First-principles data

formula & symmetry & case & theory & avg. Fermi velocity v$_{F}$ [10⁵ m/s] \\
\hline
hafnium monosilicide & Cmmm, no. 65 & fixed TiSi cell & r2SCAN meta-GGA & 7.290 \\
CuCaOSe & Pmmm, no. 47 & - & DFT (PBE) & 5.012 \\